Computed values

BaCuGaSi2 [I-4m2] / r²SCAN (remark: without LO-TO splitting) / highest optical phonon frequency at Γ 355 1/cm
MgScInSi [Pmmm] / GGA-PBEsol / calculated electronic band gap 0.00 eV
Cu$_{3}$Sn$_{4}$ [C2/m], applied [100]–[010] shear of +3.38% / HSE / calculated electronic band gap 0.00 eV
Al5N2Sb2P [Cm] / MACE-MPA-0 (machine-learned potential) (remark: doubtful: it relaxed to a cell whose proportions differ from the given one's by over 8%) / formation enthalpy -0.49 eV/atom
TiAgAl$_{3}$ [P3m1] / HSE / volume 18.1 Å³ per atom
Zr$_{4}$PdAg [I422] / GGA-PBEsol / incompressibility 126 GPa
V2In2N [R-3m] / r²SCAN+SOC / volume 15.7 Å³ per atom
InGa$_{2}$AlO$_{6}$ [R$\bar{3}$] / GGA-PBEsol (remark: without LO-TO splitting) / highest optical phonon frequency at Γ 676 1/cm
rhodium silicide [P2$_{1}$3], cell parameters taken from CoSi / r²SCAN / density of states N(E) averaged over approximately E$_{F}$ ± 0.2 eV 0.090 states/eV per atom
ScAg3As2O8 [C2/m] / LAK / CBM effective mass 0.40 m_e
Au$_{2}$Cu$_{2}$SnSb [I4mm], under biaxial strain of -2% in the (001) plane / GGA-PBEsol (remark: without LO-TO splitting) / highest optical phonon frequency at Γ 179 1/cm
CuBiW$_{2}$O$_{8}$ [P1], +1% equibiaxial strain in (001), other strain components zero / GGA-PBEsol / static dielectric constant ε$_{0}$ 43.8